{"compound": "AlF3", "space_group": "Pm-3m", "experiment": "AlF3 (R-3c): band gap 11.0 eV (approximate value)", "method": "HSE06 hybrid DFT", "calculated E_gap [eV]": 10.13}
{"compound": "orthorhombic Zr₂Se", "space_group": "Pnnm", "method": "r2SCAN meta-GGA", "calculated E_gap [eV]": 0.00}
{"compound": "Tl6La4TiTa4O21", "space_group": "P4/m", "method": "HSE06 hybrid DFT", "calculated E_gap [eV]": 3.07}
{"compound": "YMnGe", "space_group": "Pnma", "method": "r2SCAN meta-GGA", "calculated E_gap [eV]": 0.00}
{"compound": "rhombohedral Mg₂Pt₃O₈", "space_group": "R3̄m", "method": "HSE06 hybrid DFT", "calculated E_gap [eV]": 3.51}
{"compound": "orthorhombic CrICl", "space_group": "Pmmn", "method": "HSE06 hybrid DFT", "calculated E_gap [eV]": 3.22}
{"compound": "tetragonal CaBe₅N₄", "space_group": "I4̄", "method": "an optimally tuned hybrid", "calculated E_gap [eV]": 4.53}
{"compound": "orthorhombic ordered Mg₀.₂Zn₀.₈Se", "space_group": "Pmn2₁", "method": "HSE06 hybrid DFT", "calculated E_gap [eV]": 2.35}